First-principles data

PET-OMat-S (machine-learned potential) predicts that monoclinic Ti2CoCu in P21/m, no. 11 has a V/N of 13.9 Å³/atom.